Within RPBE at r2SCAN's lattice, a nearest-neighbor V_B–C_N pair in zinc-blende BN (almost C_3v-symmetric defect with charge -1) is found to have a mean distance from C to 3 B neighbours (for the defect's C) of 1.552 Å.